{"compound": "amorphous porous organosilicate (SiCOH) with a 2:3 molar ratio of methyl groups to silicon (Si27C18O45H54 structural model)", "system": "one Cl2 molecule, at one cell's bottleneck, centred 2.44 Å from the nearest atom of the undisturbed glass, closest contact Cl to H 2.81 Å", "method": "rev-vdW-DF2 on r²SCAN+rVV10 geometries", "remark": "not checked against measurements; the glass is a bond-switching model; for the intact gas, which may also react with the glass", "activation energy of permeability (peak of the lowest-barrier path across the glass, gas-phase reference) [eV]": -0.20, "diffusion activation energy ED (maximum along the most favourable pathway through the glass, measured from the most stable site) [eV]": 0.28}
{"compound": "alpha-AlF3", "space_group": "R-3c, rhombohedral", "system": "silicon-for-fluorine substitution (SiF)", "method": "r²SCAN with HSE06 band edges", "remark": "an unsure finite-size correction; such peaks were too low in GaN", "Eem (radiative e⁻ capture, initial charge +2) [eV]": 3.62}